{"formula": "NiCu5", "sg": "C2/m", "case": "(010) surface, 11.3 Å film", "xc": "DFT (PBEsol)", "surface energy γ [J m⁻²]": 1.93}
{"formula": "ZnScInO4", "sg": "R3m, rhombohedral", "case": "(11-20) surface, 6.8 Å thick layer", "xc": "DFT (PBEsol)", "surface energy γ [J m⁻²]": 1.10}
{"formula": "Al4CoRu", "sg": "R-3m, rhombohedral", "case": "(11-20) surface, 6.1 Å thick layer", "xc": "DFT (PBEsol)", "remark": "doubtful: it includes the strain energy of another functional's geometry", "surface energy γ [J m⁻²]": 1.62}
{"formula": "orthorhombic PdGe", "case": "(100) surface, 5.9 Å thick layer", "xc": "MACE-MPA-0 (machine-learned potential)", "surface energy γ [J m⁻²]": 1.23}
{"formula": "Ni3GeSi2", "sg": "Pmmn", "case": "(001) surface, 9.5 Å film", "xc": "MACE-MPA-0 (machine-learned potential)", "surface energy γ [J m⁻²]": 1.64}
{"formula": "Y2O3", "sg": "Pccn, orthorhombic", "case": "(010) surface, 18.2 Å thick layer", "lab value": "Y2O3 (cubic, Ia-3): mean surface energy 1.66 J/m² (surface enthalpy)", "xc": "r2SCAN meta-GGA", "surface energy γ [J m⁻²]": 0.76}
{"formula": "Ta2WCo9", "sg": "R-3m", "case": "(0001) surface, 18.4 Å film", "xc": "DFT (PBE)", "remark": "doubtful: it includes the strain energy of another functional's geometry", "surface energy γ [J m⁻²]": 2.73}
{"formula": "hexagonal Rb3Sb", "case": "(0001) surface, 22.3 Å thick layer", "xc": "PET-OMAD-S (machine-learned potential)", "surface energy γ [J m⁻²]": 0.15}